Computed values

According to HSE06, monoclinic C2CaN2Se2 [C2/c, no. 15] has a density of 3.061 g/cm³, a mean distance to the nearest neighbour of 1.542 Å, a lattice constant a of 10.41 Å, a lattice constant b of 6.546 Å, a lattice constant c of 7.962 Å and a β of the conventional cell of 89.60 °.